DFT results

With r²SCAN, we obtain for an O atom (neighbours Ga at 1.89 Å (which has 4 O), Ga at 1.91 Å (4 O), Zn at 1.95 Å (4 O); 2.12 Å from the defect) at an O vacancy (charge +2; the missing O was bonded to 2 In and 1 Ga; nearest metals Ga at 2.0 Å, In at 2.4 Å, Zn at 2.8 Å, Ga at 2.8 Å and In at 2.8 Å) in amorphous InGaZnO4 of low density (4.75 g/cm³) (remark: not checked against measurements; a learned potential made the glass; includes a lasting rearrangement of the glass; without the cell's charged background, about 0.2 eV higher per unit of positive charge; with the core hole its sign may differ) an initial-state O 1s binding-energy shift (relative to its element's mean in the defect-free film) of 0.49 eV and an initial-state O 1s binding-energy shift (relative to the same atom without the defect) of 1.33 eV.